Simulation summary

[WC] TiAgInSn (Pmmm, #47), same cell size and shape as ZrAgInSn: electronic density of states near the Fermi level (within about 0.2 eV) = 0.572 states/eV per atom, Fermi velocity averaged over the Fermi surface = 4.153 10⁵ m/s
[DFT (LDA)] TiVMoPt (F-43m, #216): electronic density of states near the Fermi level (within about 0.2 eV) = 1.086 states/eV per atom, Fermi velocity averaged over the Fermi surface = 2.534 10⁵ m/s
[HSE12s] Ca2AgSi (Fm-3m, #225): electronic density of states near the Fermi level (within about 0.2 eV) = 0.338 states/eV per atom, Fermi velocity averaged over the Fermi surface = 6.591 10⁵ m/s
[MS1] ZrAl2Si (I4/mmm, #139): electronic density of states near the Fermi level (within about 0.2 eV) = 0.404 states/eV per atom, Fermi velocity averaged over the Fermi surface = 5.351 10⁵ m/s
[DFT-r2SCAN] CaLaNi2Si4 (Amm2): electronic density of states near the Fermi level (within about 0.2 eV) = 0.396 states/eV per atom
[optPBE-vdW] Mg2In (Immm): electronic density of states near the Fermi level (within about 0.2 eV) = 0.365 states/eV per atom, Fermi velocity averaged over the Fermi surface = 10.66 10⁵ m/s
[DFT-r2SCAN] ZrSbSe (Immm, #71): electronic density of states near the Fermi level (within about 0.2 eV) = 0.201 states/eV per atom
[BLYP] SrMo2Si2C (P4/mmm, #123), under +3.6% shear between [100] and [001]: electronic density of states near the Fermi level (within about 0.2 eV) = 0.527 states/eV per atom, ΔE vs. the undeformed cell = 5.077 meV atom⁻¹, shear stress component = 2.584 GPa